Computed values

PET-OMat-S (machine-learned potential) gives RuCuGa₆ [P6̄m2, No. 187] a lowest optical phonon at the zone centre (negative if imaginary) of 40.29 cm⁻¹.
MACE-MPA-0 (machine-learned potential) gives CuGa₂Al₃O₈ [P1, No. 1] (remark: doubtful) a lowest optical phonon at the zone centre (negative if imaginary) of 53.11 cm⁻¹.
CHGNet 0.3.0 (machine-learned potential) gives beta-TaNO [P2₁/c, No. 14] (uniaxial [001] strain of -3.6%) a lowest optical phonon at the zone centre (negative if imaginary) of 88.75 cm⁻¹.
PET-OMat-S (machine-learned potential) gives Ti₃Ta₃C₄Si₂ [P3m1, No. 156] a lowest optical phonon at the zone centre (negative if imaginary) of 59.22 cm⁻¹.
PET-MAD-S 1.6 (machine-learned potential) predicts that Al₃PAsSb [P3m1, No. 156] (under an applied pressure of 6 GPa) has a lowest optical phonon at the zone centre (negative if imaginary) of 52.06 cm⁻¹.
PBEsol predicts that Ru₂Ni [P6₃/mmc, No. 194] has a lowest optical phonon at the zone centre (negative if imaginary) of 72.28 cm⁻¹.
When unstrained AlSb (F-43m) is measured, the electronic permittivity is 10.2 (optical dielectric constant) and the refractive index is 3.445 (at the band-gap energy). LDA predicts that AlSb (aluminum antimonide) [F4̄3m, No. 216] ((001) biaxial strain, ε = -1.5%) has a lowest optical phonon at the zone centre (negative if imaginary) of 320.2 cm⁻¹, a mean electronic relative permittivity of 11.70 and a long-wavelength refractive index (mean over directions) of 3.421.
r²SCAN+rVV10+SOC gives CuAu-ordered InGaP2 [P-4m2] a lowest optical phonon at the zone centre (negative if imaginary) of 83.46 cm⁻¹.